DFT results

Calculations on a surface Ti atom (bonded to 8 Si, and to Cl and Ta of the adsorbate; level with the adsorbate-free surface's top heavy atom; one of 2 alike) beside intact adsorbed TaCl5 on clean C54 TiSi2(001) surface (surface concentration Γ = 0.64 nm⁻²) with RPBE ΔSCF on r2SCAN+rVV10 geometries (remark: its lab check passed, but had no case like this; the thin slab distorts; the surface is metastable, as it has a lower form; its calibration, in a metal, may not carry over; at best metastable, as a reacted form is lower) yield a Ti 2p3/2 binding energy (referenced to the Fermi level, calibrated to one measured line) of 453.96 eV.

With PBEsol ΔSCF on r2SCAN+rVV10 geometries, we obtain for a surface Ti atom (bonded to 5 N, and to P of the adsorbate; 0.1 Å below the adsorbate-free surface's top heavy atom) beside intact adsorbed PH3 on bare TiN(100) (coverage 0.86 per nm²) (remark: its lab check passed, but had no case like this; its calibration, in a metal, may not carry over) a Ti 2p3/2 binding energy (referenced to the Fermi level, calibrated to one measured line) of 454.75 eV.